AgIr2F11 [I4/mcm] by r2SCAN meta-GGA → electron band mass 7.80 mₑ
Y$_{5}$Pd$_{4}$In [#123] by r2SCAN meta-GGA → shear modulus 32.4 GPa, Young's modulus 86.4 GPa, Poisson's ratio 0.34, ρ$_{calc}$ 7.29 g/cc, bulk modulus of elasticity 87.6 GPa, A$_{U}$ 0.01
NaSrAcCl$_{6}$ [#102] by r²SCAN+rVV10 → volume per atom 32 Å3/atom
AgH$_{2}$Cl$_{4}$ [#2] by r²SCAN+rVV10 shifted to the HSE06 gap → theoretical offset of the absorption onset above the band gap 0.02 eV, optical absorption edge at 10 μm⁻¹ (direct transitions only) 1.71 eV, direct-transition absorption coefficient α(589 nm) 0.00 per μm, limiting efficiency of a 0.5-micrometre-thick solar cell based on the direct absorption spectrum 21.2 %